* monoclinic La<sub>3</sub>Y<sub>5</sub>O<sub>12</sub> (Pm, monoclinic): DFT-HSE06 average distance between Y and its 7 nearest neighbours 2.395 Å, average distance between La and its 7 nearest neighbours 2.495 Å
* monoclinic YLu<sub>3</sub>Si<sub>4</sub> (Cm, monoclinic): DFT-r2SCAN average distance between Y and its 7 nearest neighbours 2.950 Å, average distance between Lu and its 7 nearest neighbours 2.939 Å
* orthorhombic YSc<sub>3</sub>O<sub>6</sub> (Pmn2<sub>1</sub>, orthorhombic): DFT-r2SCAN average distance between Y and its 7 nearest neighbours 2.285 Å